a-TiO2 with a surface OH coverage of 4.1 per nm², reaction C5H13O3Si* + H2O → C5H14O3Si + OH* at a full inhibitor layer of trimethoxy(propyl)silane (bound by Si(nPr)(OMe)3 + H* → SiC5H13O2* + CH4O; 2.0 per nm²), A = 1.46 nm² per cell | ωB97M-V//r2SCAN+rVV10 (remark: r2SCAN+rVV10 missed its lab check on layers' densities and losses; one patch of a glass that a learned potential made; the reference surface relaxed to a lower form) | transition-state energy relative to the adsorbed state 1.41 eV | apparent barrier (transition state vs. separated reactants) 0.52 eV | reaction energy before product desorption, relative to the separated reactants 0.16 eV | overall reaction energy, separated reactants to separated products 1.54 eV | product desorption energy 1.37 eV
gaseous CH3CO, name: acetyl radical | PBE0-D3(BJ)//ωB97X-D3(BJ) (remark: not checked against measurements) | first vertical ionization energy 8.61 eV | vertical detachment energy (VDE) of the anion 0.58 eV
clean copper (111) surface, reaction HfCp(NMe2)3 → Hf(C5H5)(NMe2)2* + NMe2* (HfCp(NMe2)3 = (cyclopentadienyl)tris(dimethylamido)hafnium) at a full inhibitor layer of 1-octanethiol (bound by OctSH → C8H17S* + ½ H2; 6.1 per nm²), A = 1.48 nm² per cell | optB88-vdW//r2SCAN+rVV10 (remark: not checked against measurements; a surface atom is drawn up, over an unknown barrier; from a constrained structure, not a true saddle; its electronic state is in doubt) | apparent barrier (transition state vs. separated reactants) 3.53 eV | transition-state energy relative to the adsorbed state 4.25 eV | inhibitor-induced shift in transition-state energy (inhibited minus uninhibited surface, each at its best site) 3.92 eV
Pca2_1 HfO2 (100) slab in vacuum (6 cation layers), polar axis along c, under +3% biaxial strain, clean surfaces | r2SCAN+rVV10 (remark: not checked against measurements) | σ_xx of the identically strained bulk (x ∥ 5.17 Å in-plane lattice vector, tensile > 0) 13.59 GPa | bulk stress σ_yy at the same strain (y in-plane and perpendicular to the 5.17 Å cell edge, tension positive) 14.01 GPa | magnitude of the in-plane shearing stress parallel to the cell's 5.17 Å side in a bulk crystal under identical strain 0.01 GPa